| Crystal | Space group | System | Method | Remark | Result |
|---|---|---|---|---|---|
| MgCd2O3 | P-3m1 | -0.75% biaxial strain in the (0001) plane | DFT (r2SCAN) | - | lattice parameter a 3.178 Å; lattice constant c 8.074 Å; theoretical density 6.987 g/cm^3; average nearest-neighbor distance 2.242 Å; shortest Mg–neighbor distance in the first coordination shell 2.156 Å; maximum first-shell Mg–neighbour separation r$_{max}$ 2.156 Å |
| ω-niobium metal | P6/mmm | +3% [1$\bar{1}$00] uniaxial strain, lateral dimensions fixed | DFT (r2SCAN) | - | average nearest-neighbor distance 2.666 Å; shortest Nb–neighbor distance in the first coordination shell 2.666 Å; maximum first-shell Nb–neighbour separation r$_{max}$ 3.197 Å |
| Hf$_2$Sb | I4/mmm | - | DFT (PBEsol) | - | cell volume per atom 21.1 Å^3/atom |
| Al$_5$AsP$_2$Sb$_2$ | I$\bar{4}$m2 | - | GAM | - | Hill shear modulus 39.78 GPa; E$_{VRH}$ 98.08 GPa; elastic modulus C$_{11}$ 122.1 GPa; elastic modulus C$_{12}$ 20.45 GPa; elastic modulus C$_{13}$ 41.81 GPa |
| ordered Li$_3$Sb$_{0.75}$As$_{0.25}$ | Pm$\bar{3}$m | - | PET-OMat-S+D3(BJ) (machine-learned potential) | - | Hill shear modulus 31.90 GPa; E$_{VRH}$ 74.99 GPa; highest phonon frequency at q = 0 for the cell used in the calculation 443.5 1/cm; ΔE$_{mix}$ vs. Fm$\bar{3}$m Li$_3$Sb and Fm$\bar{3}$m Li$_3$As 8.565 meV per atom; Hill-averaged Poisson ratio 0.176; polycrystalline longitudinal elastic wave velocity v$_l$ 4.779 km/s |
| SiC | P-6m2 | +1% uniaxial strain along [11-20] | DFT-LDA | - | strain energy 1.917 meV per atom; uniaxial stress (tension positive) 4.707 GPa |
| KNaCdSnS4 | I-4 | - | vdW-DF-cx | doubtful: it relaxed to a cell whose proportions differ from the given one's by over 8% | formation energy -0.98 eV per atom |
| MgCdSnSeS2 | Cm | - | r2SCAN+D3(BJ)-ATM | - | formation energy -0.92 eV per atom |